Compound & Symmetry & Theory & Result & experimental value \\
\hline
Pt$_{2}$Os$_{7}$Mo$_{6}$N$_{3}$ & Cm, no. 8 & r²SCAN & crystallographic density D$_{x}$ 16.53 g/cm3; energy above the lowest-energy combination of other phases 61 meV atom⁻¹; atomization energy per atom 6.69 eV atom⁻¹; electronic density of states at the Fermi level N(E$_{F}$) 0.45 per eV per atom & - \\
SnRb$_{2}$O$_{2}$ & P2$_{1}$2$_{1}$2$_{1}$, no. 19 & r²SCAN & crystallographic density D$_{x}$ 4.37 g/cm3; energy above the lowest-energy combination of other phases -14 meV atom⁻¹; atomization energy per atom 3.58 eV atom⁻¹ & - \\
Ni$_{3}$Si$_{5}$P & Imm2, no. 44 & r²SCAN & crystallographic density D$_{x}$ 4.85 g/cm3; energy above the lowest-energy combination of other phases 98 meV atom⁻¹; atomization energy per atom 4.79 eV atom⁻¹; electronic density of states at the Fermi level N(E$_{F}$) 0.32 per eV per atom & - \\
2H-NbSe$_{2}$ & - & optB88-vdW & crystallographic density D$_{x}$ 6.26 g/cm3; energy above the lowest-energy combination of other phases -42 meV atom⁻¹; electronic density of states at the Fermi level N(E$_{F}$) 0.99 per eV per atom & density 6.3 g/cm³ (2H) \\
NbSnBaKO$_{6}$ & F$\bar{4}$3m, no. 216 & r²SCAN & crystallographic density D$_{x}$ 5.98 g/cm3; energy above the lowest-energy combination of other phases -9 meV atom⁻¹; atomization energy per atom 5.59 eV atom⁻¹ & - \\
Ti$_{5}$Na$_{2}$O$_{10}$ & P2/m, no. 10 & r²SCAN & crystallographic density D$_{x}$ 3.86 g/cm3; energy above the lowest-energy combination of other phases 101 meV atom⁻¹; atomization energy per atom 6.16 eV atom⁻¹; electronic density of states at the Fermi level N(E$_{F}$) 0.05 per eV per atom & - \\
MgPtTe & F-43m & r2SCAN+rVV10 & crystallographic density D$_{x}$ 9.08 g/cm3; atomization energy per atom 4.19 eV atom⁻¹; electronic density of states at the Fermi level N(E$_{F}$) 0.135 per eV per atom & - \\
La4FeIr5 & C2/m & PBEsol & crystallographic density D$_{x}$ 12.46 g/cm3; energy above the lowest-energy combination of other phases 57 meV atom⁻¹; electronic density of states at the Fermi level N(E$_{F}$) 0.70 per eV per atom & - \\